Computed values

When TlAuThTe$_{3}$ [Cmcm] is calculated with r2SCAN+SOC, the valence-band spin splitting is 0.00 meV, the linear-in-k valence-band spin-splitting parameter is 0.00 eV Å, the CB spin splitting is 0.00 meV and the spin-splitting coefficient α for conduction electrons is 0.00 eV Å.
We ran r2SCAN+SOC on FrLa(CO$_{3}$)$_{2}$ [C2/c] and found that its valence-band spin splitting is 0.00 meV, its linear-in-k valence-band spin-splitting parameter is 0.00 eV Å, its CB spin splitting is 0.00 meV and its spin-splitting coefficient α for conduction electrons is 0.00 eV Å.